Simulation summary

Q: What does DFT-r2SCAN give for Au substituting for Ag (Au_Ag) (site 3 of 4) in Ag4Cu5 (space group P3m1) (Au doping level: 25%)?
A: The a-axis length is 2.767 Å, the c is 19.45 Å, the average distance from the dopant site to its 12 nearest neighbors is 2.742 Å and the relative change in mean atomic volume is 0.626 %.

Q: What does DFT-r2SCAN give for NbVB (space group I4/mmm)?
A: The a-axis length is 3.319 Å and the c is 13.12 Å.

Q: What does DFT-r2SCAN give for Pt substituting for Cu (Pt_Cu) in CuBS2 (space group I-42d) (1 out of 8)?
A: The a-axis length is 5.036 Å, the c is 8.952 Å, the average distance from the dopant site to its 4 nearest neighbors is 2.322 Å and the relative change in mean atomic volume is 1.005 %.

Task: estimate the DFT-r2SCAN result for Ti substituting for Ta (Ti_Ta) in Ta2Sn (space group I4/mmm) (1 out of 18).
Answer: a-axis length 3.543 Å, c 9.044 Å, average distance from the dopant site to its 14 nearest neighbors 3.108 Å and relative change in mean atomic volume -0.222 %